Computed values

At the ωB97M-V//ωB97X-D3(BJ) level, the gas-phase dissociative ionization e⁻ + GaMe2(OSiH3) → GaMe(OSiH3) + CH3⁺ + 2 e⁻ (remark: not checked against measurements) shows a thermochemical threshold energy at 0 K of 12.93 eV.

At the harmonic transition-state theory on rev-vdW-DF2 level, CH3CCC(CH3)O(a) → CH3CCCCH3(a) + O(a) on the Al-terminated (100) face of RuAl (remark: this method missed its lab check on barriers) shows a log10 of the forward rate constant in s⁻¹ (200 °C) of 2.6, a log10 of the forward rate constant in s⁻¹ (300 °C) of 4.3, a log10 of the forward rate constant in s⁻¹ (400 °C) of 5.4, a log10 of the backward rate constant in s⁻¹ (300 °C, per site at unit coverages) of 1.4 and a log10 of the reaction probability per collision from the gas (300 °C) of 0.0.

At the HSE level, a tellurium-vacancy complex in silicon (charge -1, spin 1/2, about Cs symmetry, nucleus: Si with 4 Si at 2.36 to 2.41 Å, 2.41 Å from the atom with the most spin, mean of 2 alike) (remark: the isotropic part lacks core polarization) shows a principal ²⁹Si hyperfine value (smallest in size) of -35.3 MHz, a principal ²⁹Si hyperfine value (middle in size) of -37.2 MHz and a principal ²⁹Si hyperfine value (largest in size) of -53.2 MHz.

According to optB88-vdW//rev-vdW-DF2, the reaction NH* → H* + N* on Si-terminated Mo3Si(110) (remark: not checked against measurements) has a reaction energy (each species adsorbed separately) of 0.79 eV.

At the CCSD(T)//ωB97X-D3(BJ) level, the gas-phase ligand exchange SiCl(CH3)3 + SiH3N(CH3)2 → SiCl(CH3)2(N(CH3)2) + SiH3CH3 (remark: not checked against measurements) shows a reaction enthalpy at 298 K of -16.3 kJ/mol.

According to harmonic transition-state theory on optB88-vdW//rev-vdW-DF2, the decomposition of COH* into CO* and H* over Ni/Si-terminated NiSi(010) (lattice constants ordered b < a < c) (remark: the same calculation in rev-vdW-DF2 missed its lab check on barriers) has a log10 of the forward rate constant in s⁻¹ (200 °C) of 8.7, a log10 of the forward rate constant in s⁻¹ (300 °C) of 9.4, a log10 of the forward rate constant in s⁻¹ (400 °C) of 9.8 and a log10 of the backward rate constant in s⁻¹ (300 °C, per site at unit coverages) of 0.9.

According to RPBE, interstitial N at the 1/2⟨111⟩ screw dislocation in Fe (Im-3m) (Burgers vector 1/2⟨111⟩, line along ⟨111⟩, one defect per 7.4 Å of line) (remark: functionals differ widely in iron) has a Hirshfeld moment of N (in the bulk) of 0.04 μB.

At the r2SCAN+rVV10 level, the reaction toluidine → C7H8N* + H* (by N-H scission, opening one of the surface's Si-N bonds; toluidine = p-toluidine) on amorphous Si3N4 with 4.3 NH2 and 4.3 NH per nm² (1.16 nm² cell) (remark: one patch of a glass that a learned potential made; the slab has a lower form) shows a H-N distance at the transition state (a bond that the reaction forms) of 2.03 Å, a N-Si distance at the transition state (a bond that the reaction forms) of 1.96 Å, a N-H distance at the transition state (a bond that the reaction breaks) of 1.03 Å, a N-Si distance at the transition state (a bond that the reaction breaks) of 2.64 Å, a lower bound on the transition state's imaginary frequency of 106 cm-1 and a zero-point correction to the transition-state energy (relative to the separated reactants) of 0.06 eV.